DFT results

compound; space group; theory; inverse range of the screening [Å⁻¹]
HgBaSiTe4; I-4; a fit to the RPA's screening (on r2SCAN's bands); 1.15
RbSH; P4/nmm; a fit to the RPA's screening (on r2SCAN's bands); 1.23
zinc-blende ZnSe; -; a fit to the RPA's screening (on r2SCAN's bands); 1.23
NaLaO2; R-3m; a fit to the RPA's screening (on r2SCAN's bands); 1.34
ordered W0.5Mo0.5Se2; P-6m2; a fit to the RPA's screening (on r2SCAN's bands); 1.29
Zn2SeCl2; I-4m2; a fit to the RPA's screening (on r2SCAN's bands); 1.24
PbBr2; Fm-3m; a fit to the RPA's screening (on r2SCAN's bands); 1.16
CaHSeI; Ima2; a fit to the RPA's screening (on r2SCAN's bands); 1.17
Mo2CF2; P-3m1; a fit to the RPA's screening (on r2SCAN's bands); 1.37
KNa2BP2; P42/mnm; a fit to the RPA's screening (on r2SCAN's bands); 1.09
SnZr2BaO6; R3m; a fit to the RPA's screening (on r2SCAN's bands); 1.39
In3TlBr4; Amm2; a fit to the RPA's screening (on r2SCAN's bands); 1.13
CaKI3; Cmcm; a fit to the RPA's screening (on r2SCAN's bands); 1.17
Zn2CaP2; P-3m1; a fit to the RPA's screening (on r2SCAN's bands); 1.28
ZnIn2Te4; I-4; a fit to the RPA's screening (on r2SCAN's bands); 1.14
rhombohedral GaLaO3; R-3c; a fit to the RPA's screening (on r2SCAN's bands); 1.50
WAl2O6; P-31m; a fit to the RPA's screening (on r2SCAN's bands); 1.47
Na2ZnSiS4; I-4; a fit to the RPA's screening (on r2SCAN's bands); 1.20
BaHI; P4/nmm; a fit to the RPA's screening (on r2SCAN's bands); 1.20
SmNaSe2; R-3m; a fit to the RPA's screening (on r2SCAN's bands); 1.18
MgLi4P2; R3m; a fit to the RPA's screening (on r2SCAN's bands); 1.17
rock-salt LiH; -; a fit to the RPA's screening (on r2SCAN's bands); 1.17
Ag3SI; R3; a fit to the RPA's screening (on r2SCAN's bands); 1.31
CaCd2P2; P-3m1; a fit to the RPA's screening (on r2SCAN's bands); 1.25
Cs2Sn2BrCl5; P21/c; a fit to the RPA's screening (on r2SCAN's bands); 1.17
Ga2Sr3N4; Pnna; a fit to the RPA's screening (on r2SCAN's bands); 1.32
SnMg2Cl6; P-31m; a fit to the RPA's screening (on r2SCAN's bands); 1.24
GaLiO2; Pna21; a fit to the RPA's screening (on r2SCAN's bands); 1.37
Hg3SbS4Cl; P63mc; a fit to the RPA's screening (on r2SCAN's bands); 1.24
GaInTeO6; P312; a fit to the RPA's screening (on r2SCAN's bands); 1.46
Cd3MgLiP3; Cm; a fit to the RPA's screening (on r2SCAN's bands); 1.20
ordered ZrSe1.5S0.5; R-3m; a fit to the RPA's screening (on r2SCAN's bands); 1.23